Calculated properties

tetragonal (P42/nmc) HfO2 with Lu on 6.25% of the cation sites and compensating vacancies on 1.56% of the O sites, clamped to the polar phase's (001) plane at -2% biaxial strain, in its own lowest orientation, one quasi-random Hf30Lu2O63 cell / r2SCAN+rVV10 / effective coordination number around Lu 7.7 / mean Lu bond length 2.267 Å / effective coordination number around Hf 6.8 / mean Hf bond length 2.133 Å / effective coordination number around O 3.5 / mean O bond length 2.140 Å